{"formula": "CdI2-type titanium(IV) telluride", "xc": "HSEsol", "near-Fermi-level density of states (DOS, window half-width ≈ 0.4 eV) [states/eV per atom]": 0.308}
{"formula": "Heusler Co2FeSi", "case": "Ni substituting for Si (Ni_Si), 1 in 8", "xc": "GGA-PBEsol", "near-Fermi-level density of states (DOS, window half-width ≈ 0.4 eV) [states/eV per atom]": 0.928, "spin polarization ratio near the Fermi energy [%]": -56.55, "total magnetic moment per cell [μB]": 42.06, "largest local magnetic moment (spin contribution) [μB]": 2.744}
{"formula": "LiNbO3-type lithium metatantalate", "case": "Ga substituting for Li (Ga_Li), 1 in 8", "xc": "HSE", "remark": "doubtful: it includes the strain energy of another functional's geometry", "substitution energy [eV]": 5.26}
{"formula": "monoclinic Ba5Se2S2Te", "sg": "Cm", "xc": "HSE", "heat of formation [eV/atom]": -2.22}